DFT results

intergranular diffusion of oxygen along the Σ5(310)[001] symmetrical tilt boundary of bcc tantalum | r2SCAN meta-GGA (remark: this method missed its lab check) | E_segr vs the solute in its ground-state site in bulk Ta (<0 = bound): -0.44 eV